Calculated properties

Q: What does PBE+D3(BJ) give for hexagonal Re3WS4Se4 (space group P-6m2, No. 187)?
A: The density of states within about 0.4 eV of the Fermi level is 0.575 states/eV per atom, the spin polarisation near the Fermi level is 3.29 % and the largest spin moment on one atom is 0.183 μB.

Task: estimate the DFT (PBEsol) result for triclinic K4Zn3CdO6 (space group P1, No. 1).
Answer: electron effective mass 0.23 m_e

Q: What does WC give for a 2D sheet of monoclinic TaWSe4 (space group C2/m, No. 12) (1-layer-thick film) (remark: doubtful: it includes the strain energy of another functional's geometry)?
A: The formation energy is -0.6 eV/atom.

Task: estimate the DFT (PBE) result for the (100) orthorhombic ScTaO4 surface (space group Cmmm, No. 65) (10.0 Å thick).
Answer: electron affinity 6.1 eV

Task: estimate the SCAN result for the (110) surface of zinc-blende BP (space group F-43m) (6.4 Å film).
Answer: ionization potential 6.0 eV

Task: estimate the PW91 result for the (110) surface of NbP (space group I41md) (5.9 Å film) (remark: doubtful: it includes the strain energy of another functional's geometry).
Answer: surface energy 2.1 J/m2

Task: estimate the PBE+D3 result for Cd_Ga in rhombohedral GaAl3O6 (space group R-3, No. 148) (1 of 4 replaced) (remark: doubtful: it includes the strain energy of another functional's geometry).
Answer: substitution energy 4.3 eV

Task: estimate the MACE-MPA-0 (machine-learned potential) result for rhombohedral Fe2ScIn3S8 (space group R-3m, No. 166).
Answer: shear modulus (Hill average) 27.80 GPa, Young's modulus (Hill average) 74.29 GPa, highest zone-centre vibration of the computed cell 294.6 cm⁻¹, energy of mixing from FeIn2S4 and FeSc2S4 in the Fd-3m structure 15.95 meV/atom, Poisson's ratio (Hill average) 0.336 and longitudinal speed of sound in a polycrystal 5.189 km/s